DFT (r2SCAN) predicts that Al10Si2O19 [Cmc2_1, #36] has a hole mass (along c) of 4.3 m_e and a hole mass (along a) of 8.3 m_e.
r2SCAN+rVV10 gives PdMnTe3 [Pm, #6] a formation energy of -0.29 eV per atom.
r2SCAN+U+rVV10 gives CuSO4·5H2O [P-1, #2] an energy above hull of 0.0 meV/atom and a density of 2.39 g/cm³. Experiment gives it a density of 2.28 g/cm³ (chalcanthite, triclinic).
DFT (r2SCAN) predicts that Ir3Sc3Ge2B [P-62m, #189] has a mean Bader charge (Sc) of 1.61 e, a mean Bader charge (Ir) of -1.00 e, a mean Bader charge (Ge) of -0.86 e and a mean Bader charge (B) of -0.12 e.
DFT (r2SCAN) predicts that Ni2TiZr [Amm2, #38] has a unscreened plasma energy of free electrons of 3.31 eV, a least unscreened plasma energy over polarisations of 2.97 eV, a lowest plasmon of 15.17 eV, a sunlight absorbed by an opaque piece of 42 %, a daylight through a 10 nm film of 21 % and a width of hyperbolic range of 0.00 eV.
DFT (r2SCAN) predicts that Sn3Rh4LaSr2 [P-4m2, #115] has a reflectance (450 nm) of 49 %, a reflectance (550 nm) of 50 %, a reflectance (633 nm) of 45 % and a reflectance (650 nm) of 44 %.
DFT (r2SCAN) predicts that Y2Au4Al [R-3m] has a mean Bader basin volume (Y) of 15.4 Å³, a mean Bader basin volume (Au) of 26.8 Å³ and a mean Bader basin volume (Al) of 10.4 Å³.
r2SCAN+U predicts that Co5Mg4Te3O18 [C2/c, #15] has a volume of 11.3 Å³ per atom.
DFT (r2SCAN) predicts that MgZrN2 [I41/amd] has an electron density of states mass of 0.40 m_e, an effective density of conduction states at 300 K of 6.3e+18 per cm³, a distance to the next conduction band of 1.84 eV, a hole mass of 0.60 m_e, a hole density of states mass of 1.3 m_e and an effective density of valence states at 300 K of 3.7e+19 per cm³.
DFT (r2SCAN) predicts that Co2Zr2Mg [P4/mbm, #127] has a colour CIELAB (L*) of 78, a colour CIELAB (a*) of 2, a colour CIELAB (b*) of 2 and a colour CIELAB (C*) of 3.
DFT (r2SCAN) predicts that Ni21Ti2B6 [Fm-3m, #225] has a magnetic moment of 0.02 μB per atom.
DFT (r2SCAN) gives AcCN2I [P2_1/m, #11] a theoretical least direct gap with spin-orbit coupling of 3.02 eV.
DFT (r2SCAN) predicts that AlW6Ge [Pm-3, #200] has an absorption of a small sphere in water (400 to 700 nm) of 8.5 μm²/μm³ and an absorption of a small sphere in water (700 to 1350 nm) of 4.8 μm²/μm³.
DFT (r2SCAN) predicts that Na6HgF12 [R-3] has a states at the Fermi level per eV per atom of its element (Hg 5d) of 0.37 and a states at the Fermi level per eV per atom of its element (F 2p) of 0.74.
r2SCAN+rVV10 gives RhLa4PS2 [P2/m, #10] a permittivity at 633 nm (ε1) of 8.4 and a permittivity at 633 nm (ε2) of 8.1.
hybrid DFT (HSE06) predicts that MgTlPS4 [P2_1/m, #11] has a theoretical least direct gap of 2.82 eV, a theoretical band gap with spin-orbit coupling of 2.65 eV and a theoretical least direct gap with spin-orbit coupling of 2.71 eV.
DFT (r2SCAN) predicts that Nb2Ta8Zr [C2/m, #12] has an interband ε2 (0.5 eV) of 99, an interband ε2 (0.75 eV) of 28, an interband ε2 (1 eV) of 16, an interband ε2 (1.25 eV) of 13, an interband ε2 (1.5 eV) of 11 and an interband ε2 (2 eV) of 7.9.
DFT (r2SCAN) predicts that Ru2ZnGa2 [P4/mbm] has a states at the Fermi level of 0.11 per eV per atom.
r2SCAN+U gives IrCu2Ba2O6 [C2/m, #12] an electrons per atom (filled shells, O 2p) of 5.1 and a band centre from the valence band top (filled shells, O 2p) of -3.62 eV.
DFT (r2SCAN) predicts that Ga2AuSc3 [P4/mmm, #123] has a nearest neighbours (Sc–Ga) of 2.90 Å and a nearest neighbours (Sc–Au) of 2.92 Å.
DFT (r2SCAN) predicts that RhBiTe [Pmn2_1, #31] has an interband ε2 (0.5 eV) of 3.4, an interband ε2 (0.75 eV) of 9.0, an interband ε2 (1 eV) of 14, an interband ε2 (1.25 eV) of 23, an interband ε2 (1.5 eV) of 27 and an interband ε2 (2 eV) of 28.
DFT (r2SCAN) gives GaPd7Te2 [I4/mmm, #139] a formation energy of -0.36 eV per atom.
DFT (r2SCAN) gives VTi2Sb [Ama2, #40] a magnetic moment of 0.00 μB per atom.
r2SCAN + SOC predicts that ReCs2H9 [P-62m, #189] has a valence spin splitting of 12 meV, a valence spin splitting coefficient α of 0.12 eV Å and a conduction spin splitting of 0.00 meV.
DFT (r2SCAN) predicts that VSr2N3 [C2/c, #15] has an electron effective mass of 0.89 electron masses.
DFT (r2SCAN) predicts that In2Ni9Sc [R-3m, #166] has a mean Bader basin volume (Sc) of 10.8 Å³, a mean Bader basin volume (Ni) of 12.5 Å³ and a mean Bader basin volume (In) of 16.2 Å³.
r2SCAN+U predicts that Fe3Cs4F10 [Cmce, #64] has a largest spin moment within a sphere of 3.46 μB, a mean spin splitting in the top 1 eV of filled states of 0.000 eV, a mean spin splitting in the bottom 1 eV of empty states of 0.00 eV and a best other order less best altermagnet of 0.0 meV per magnetic atom.
DFT (r2SCAN) gives K2MgC2O6 [R-3m, #166] an electron effective mass of 1.20 electron masses.
DFT (r2SCAN) gives SnIn3Ag4 [Pmm2, #25] a unscreened plasma energy of free electrons of 6.53 eV, a least unscreened plasma energy over polarisations of 5.41 eV, a lowest plasmon of 10.69 eV, a plasmonic quality −ε1/ε2 at 633 nm of 1.1, a sunlight absorbed by an opaque piece of 19 % and a daylight through a 10 nm film of 17 %.
r2SCAN+U shifted to the HSE06 gap predicts that FeBi3O6 [Cmc2_1, #36] has a refractive index at 589 nm (along a) of 2.47, a refractive index at 589 nm (along b) of 2.42 and a refractive index at 589 nm (along c) of 2.51.
DFT (r2SCAN) gives Rh3Ti2Zr3 [Immm, #71] a formation energy of -0.62 eV per atom.
hybrid DFT (HSE06) predicts that V6O7F5 [P1] has a theoretical least direct gap of 1.15 eV.